Computed values

With r2SCAN+rVV10, we obtain for a pseudomorphic V overlayer on Ni(111) (remark: this method missed its lab check on wetting; the program warned about an electronic state) an incremental formation energy per atom of layer 2 vs. unstrained bulk metal of 0.20 eV, an incremental formation energy per atom of layer 3 vs. unstrained bulk metal of 0.30 eV and an energy cost per atom of placing the first monolayer in the second layer, with the substrate's top layer above it of -0.51 eV.
Calculations on an ordered monolayer of the alkyne C14H26 (R-C≡CH → RCC* + ½ H2, R = dodecyl) on clean W(110) (surface density 4.04 molecules per nm², 2 in each cell) with rev-vdW-DF2 (remark: this kind of calculation missed its lab check) yield a monolayer height, measured from the uncoated surface's highest atom to the molecules' highest atom with H omitted of 13.2 Å.
With DFT-r2SCAN, we obtain for the point defect Ga_Al in normal spinel MgAl2O4 a minimum Ga–O interatomic distance in charge state -2 of 2.24 Å and an off-center distance of the Ga dopant, charge state -2 of 0.33 Å.
Calculations on the etch step CF4(g) → CF2 (on 1 O) + 2 F (each on 1 Al) (CF4 breaking its C-F bond) on bare alpha-Al2O3(0001) (lateral cell area of 1.37 nm²) with HSE06-D3(BJ)//r2SCAN+rVV10 (remark: not checked against measurements) yield an adsorption energy of the reactant in the initial state, negative when bound of -0.34 eV and an energy of the product relative to the separated reactants of -2.23 eV.
Calculations on C_Si–Zn_Si in Si (charge 0, spin 1, about C3v symmetry, nucleus: Si with 3 Si at 2.35 Å and 1 Zn at 2.55 Å, with the most spin, mean of 3 alike) with DD-PBE0 on HSE06 geometries (remark: the isotropic part lacks core polarization) yield an isotropic hyperfine interaction with the ²⁹Si nucleus of -48.4 MHz and an anisotropic HF interaction constant b for ²⁹Si (defined by A∥ = a + 2b) of -14.0 MHz.
With rev-vdW-DF2, we obtain for c-C5H5(a) + O(a) → c-[CCHCHCHCH](a) + OH(a) on Ru(10-11) (remark: this method missed its lab check) an activation barrier from reactants adsorbed at infinite separation of 1.48 eV.
Calculations on an unsupported (112) nanosheet comprising 8 cationic layers of t-ZrO2 (P42/nmc) (each surface loses 1 O per 37 Å² cell and gains 2 F per O lost, hkl referred to a 3.6 × 3.6 × 5.2 Å cell) with one-shot HSE06 on r2SCAN+rVV10 orbitals and geometries (remark: not checked against measurements) yield a total energy of the corresponding bulk phase relative to the bulk m-phase (P21/c) of 96.6 meV per cation.
Calculations on an H-occupied O vacancy in amorphous In-Ga oxide with In:Ga = 1:5 with HSE06 (relaxed in HSE06) (remark: a learned potential made the glass; not checked against measurements; the RPA puts such levels lower in energy; some of its traps are shallow in r2SCAN, and may ionise in a larger cell) yield a standard deviation among sites of the thermodynamic charge transition level (+1/-1) of 0.26 eV and a transition energy E(+1/-1), standard deviation over sites, after any downhill jump in each charge state of 0.29 eV.
Calculations on a free-standing (101) film of 8 cation layers cut from polar orthorhombic (Pca21) HfO2 (polar axis c, with 1 HF taken up on each face per 36 Å² cell) with r2SCAN+rVV10 (remark: not checked against measurements; sensitive to the arrangement of H; the k-mesh can miss a band edge) yield an IP of the P+ surface of 5.59 eV, an ionization potential (IP) of the negative polar face of 8.20 eV, an electron affinity χ of the positively poled surface of 2.24 eV, an electron affinity of the negative polar surface of 4.85 eV and a computed energy band gap (counting any surface states) of 3.35 eV.
Calculations on the reaction (Cp)* → cyclo[CCHCHCHCH]* + H* on Si-terminated PtSi(011) (axes b < a < c) with harmonic transition-state theory on rev-vdW-DF2 (remark: this method missed its lab check on barriers; no saddle, as the path falls straight to the products) yield a decadic logarithm of the forward rate coefficient in s⁻¹ at 200 °C of 0.4, a decadic logarithm of the forward rate coefficient in s⁻¹ at 300 °C of 2.7, a decadic logarithm of the forward rate coefficient in s⁻¹ at 400 °C of 4.4 and a log₁₀(k_−1/s⁻¹), reverse step, per site with θ = 1 for each reacting adsorbate, T = 300 °C of 0.5.
With DFT-r2SCAN, we obtain for an O atom (bonded to 2 In, 1 Ga and 1 Zn; 3.83 Å from the defect) at interstitial H (charge -1; as a hydroxyl; nearest metals Zn at 2.3 Å, Ga at 2.3 Å, Ga at 2.5 Å, Ga at 2.6 Å and Zn at 2.9 Å) in amorphous InGaZnO4 (remark: such values missed their lab check; a learned potential made the glass; it may ionize in a larger cell; metals trap two of the electrons, and in HSE06 such forms are almost never as stable as charge +1; the sign means little, as η is near 1) a ¹⁷O quadrupole coupling constant (C_Q) of 1.99 MHz and an EFG tensor asymmetry of 0.93.
With PBE0-D3(BJ)/SMD//B3LYP-D4 with no outer waters, we obtain for the aqueous conversion of [B(HPO4)(OH)2]⁻ (trigonal planar, singlet, ligand bound by 1 phosphoryl O, protonated at phosphoryl O) to [B(HPO4)(OH)2(H2O)]⁻ (tetrahedral, singlet, ligand bound by 1 phosphoryl O, protonated at phosphoryl O) (balanced by liquid water; ligand, in any protonation state: phosphate) (remark: not checked against measurements) a ΔG°(25 °C) of 32.6 kJ mol⁻¹.
Calculations on wurtzite Al0.67Sc0.33N with Ca on 2.08% of the cation sites and Hf on 2.08% of the cation sites (stress-free, one quasi-random Al30Sc16HfCaN48 cell) with DFT (LDA) (remark: the same calculation in r2SCAN+rVV10 missed its lab check) yield an ε∞,⊥ of 5.46 and an ε∞ (E ∥ c) of 5.77.
With HSE06 on r2SCAN geometries, we obtain for an In atom (bonded to 6 O; 2.62 Å from the defect) at an O vacancy holding two H (charge +2; as one H on metal and a hydroxyl; the missing O was bonded to 4 In; nearest metals In at 2.1 Å, In at 2.2 Å, In at 2.3 Å, In at 2.6 Å and In at 3.6 Å) in In-Ga-O in the amorphous phase (In:Ga at. ratio 2:1) (remark: such values missed their lab check, which had only other elements; a learned potential made the glass) a ¹¹⁵In NQCC (C_Q) of 238 MHz.
Calculations on the reaction SiH3Cl* → SiH3* + Cl* on Si-terminated MnP-type RhSi(011) (axes b < a < c) with optB88-vdW//rev-vdW-DF2 (remark: not checked against measurements) yield a reaction energy with each species adsorbed separately of -1.12 eV.
With ωB97M-V//ωB97X-D3(BJ), we obtain for the gas-phase dissociative ionization e⁻ + SnMe3(OAc) → SnMe3 + OAc⁺ (rearranged) + 2 e⁻ (remark: not checked against measurements) a thermochemical reaction threshold ΔE(0 K) of 11.83 eV.